Calculated properties

## monoclinic Cm(OH)2Br in P21/m
r2SCAN results
formation enthalpy: -2.1 eV atom⁻¹

## Cs2TlBi2 in C2/c
r²SCAN+rVV10 results
formation enthalpy: -0.4 eV atom⁻¹

## triclinic C15H12N6O3Zn in P-1
r²SCAN+rVV10 results
formation enthalpy: 0.0 eV atom⁻¹

## monoclinic intermetallic Ba2PtAg2 in C2/m
r2SCAN results
formation enthalpy: -0.5 eV atom⁻¹

## monoclinic Na2CdUCl8 (sodium cadmium uranium chloride) in P2/m
r²SCAN+U results
formation enthalpy: -1.9 eV atom⁻¹

## ScAu2Zn2 in P21/m
r2SCAN results
formation enthalpy: -0.5 eV atom⁻¹

## monoclinic intermetallic Y2Ag2Al3 in C2/m
r2SCAN results
formation enthalpy: -0.4 eV atom⁻¹

## orthorhombic Y4Ga2O9 (yttrium gallium oxide) in Pbcn
r2SCAN results
formation enthalpy: -3.3 eV atom⁻¹

## C14H12N2O5 in P-1
r²SCAN+rVV10 results
formation enthalpy: -0.3 eV atom⁻¹

## orthorhombic intermetallic V6MnGa5 in Cmmm
r2SCAN results
formation enthalpy: -0.3 eV atom⁻¹

## hexagonal Yb2Mn12P7 (ytterbium manganese phosphide) in P-6
r2SCAN results
formation enthalpy: -0.7 eV atom⁻¹

## orthorhombic Pa3WN7 (protactinium tungsten nitride) in C2221
r2SCAN results
formation enthalpy: -1.6 eV atom⁻¹